Crystal, Space group, System, Method, Work function [eV]
Y₂Sc₂InN₅, C2/m, "(100) surface plane, 14.4 Å slab", PBE, 3.09
NiAl₂, Immm, "(001) surface plane, 12.0 Å slab", LDA, 4.12